First-principles data

When Co2S2O9 in Fdd2 is calculated with PBE+U, the ΔE$_{f}$ is -1.0 eV/atom.

When LaYO$_{3}$ in No. 156 is calculated with GW (G₀W₀@PBEsol), the calculated direct band gap is 6.281 eV.

When Sb2Se3 in Pnma is calculated with PBE+D3(BJ), the hole effective mass (harmonic mean over directions) is 0.414 mₑ.

When h-BN in No. 194 (under biaxial strain of +1.5% in the (0001) plane, other dimensions fixed) is calculated with GW (G₀W₀@PBE), the calculated VBM–CBM gap is 4.9 eV. Experimentally, unstrained BN (h-BN, P63/mmc) has a band gap of 5.97 eV (approximate).